zinc-blende GaAs (F-43m), Si on As's site next to a vacancy of Ga, charge -1, spin 1/2, about Cs symmetry, nucleus: As with 4 Ga at 2.45 to 2.47 Å, 3.99 Å from the atom with the most spin, mean of 2 alike by HSE06 (remark: this charge is never the stable one; the isotropic part lacks core polarization; in a test radical the isotropic part was over 25% off the all-electron value) → isotropic ⁷⁵As hyperfine coupling a 38.9 MHz, axial ⁷⁵As hyperfine coupling b (A∥ = a + 2b) 16.6 MHz
the aqueous conversion of [Mg(C4H3O6)(H2O)4]⁻ (octahedral, singlet, ligand bound by 1 alcohol O and 1 alcohol OH, protonated at coordinated alcohol O) to [Mg(C4H3O6)(H2O)3]⁻ (octahedral, singlet, ligand bound by 1 alcohol O, 1 alcohol OH and 1 carboxyl O, protonated at coordinated alcohol O), balanced by liquid water; ligand, in any protonation state: L-tartrate by ωB97M-V/SMD//B3LYP-D4 with no outer waters (remark: not checked against measurements) → standard Gibbs energy change at 25 °C -10.0 kJ/mol